Computed values

When an O atom (bonded to 2 In and 2 Ga; 3.85 Å from the defect) at interstitial H (charge +1; as a hydroxyl; nearest metals Ga at 2.4 Å, Ga at 2.5 Å, In at 2.7 Å, Ga at 2.9 Å and Ga at 3.0 Å) in amorphous In-Ga-Zn-O (In:Ga:Zn = 2:3:1) is calculated with r2SCAN (remark: not checked against measurements; a learned potential made the glass; without the cell's charged background, about 0.2 eV higher per unit of positive charge; with the core hole its sign may differ), the initial-state O 1s binding-energy shift (relative to its element's mean in the defect-free film) is 0.44 eV and the initial-state O 1s binding-energy shift (relative to the same atom without the defect) is 0.21 eV.

We ran r2SCAN on an O atom (bonded to 1 In and 2 Ga; 3.05 Å from the defect) at an O vacancy holding one H (charge +1; as H on metal; the missing O was bonded to 3 Ga; nearest metals Ga at 1.7 Å, Ga at 2.1 Å, Ga at 2.2 Å, Ga at 3.4 Å and Ga at 3.6 Å) in a-InGaO (In:Ga = 1:5) (remark: not checked against measurements; a learned potential made the glass; the structure isn't a minimum in HSE06; without the cell's charged background, about 0.2 eV higher per unit of positive charge; with the core hole its sign may differ) and found that its initial-state O 1s binding-energy shift (relative to its element's mean in the defect-free film) is -0.07 eV and its initial-state O 1s binding-energy shift (relative to the same atom without the defect) is 0.22 eV.